DFT results

| compound | case | functional | remark | isotropic ¹⁷O hyperfine coupling [MHz] | principal ¹⁷O hyperfine value (smallest in size) [MHz] | principal ¹⁷O hyperfine value (middle in size) [MHz] | principal ¹⁷O hyperfine value (largest in size) [MHz] |
|---|---|---|---|---|---|---|---|
| low-density a-InGaZnO4 model with ρ = 5.24 g·cm⁻³ | O atom (neighbours Zn at 1.92 Å (which has 4 O), In at 2.07 Å (5 O), In at 2.13 Å (4 O); 2.62 Å from the defect) at an O vacancy holding two H (charge +1; as one H on metal and a hydroxyl; the missing O was bonded to 1 In, 1 Ga and 1 Zn; nearest metals Ga at 1.7 Å, Zn at 2.0 Å, Zn at 2.9 Å, In at 3.0 Å and In at 3.6 Å) | LAK on r²SCAN geometries | not checked against measurements; a learned potential made the glass | -99.0 | -88.0 | -88.0 | -122 |